r2SCAN run on C_N in an amorphous-HfO2 stack with TiN(001) electrodes on both sides, at interface 1 in the electrode's terminating plane, bound to 5 Ti, defect density 8.6×10¹³ per cm² (remark: one site in one model) finished: nearest-neighbour distance of the C atom (C–Ti) = 2.090 Å, q_B(C), the net Bader charge = -1.80 e